Calculated properties

Q: What does HSE06 give for an O vacancy near the interface of monoclinic ZrO<sub>2</sub>(001) on amorphous SiO<sub>2</sub> (mixed Si/Zr coordination (1 Si, 1 Zr), 0.6 Å inside a-SiO<sub>2</sub> from interface 1) (remark: one site in one model; shallow levels aren't counted)?
A: The lowest-energy charge state with the Fermi level at the valence-band maximum of monoclinic ZrO<sub>2</sub> is 2 e and the stable q for E<sub>F</sub> = CBM of monoclinic ZrO<sub>2</sub> is -1 e.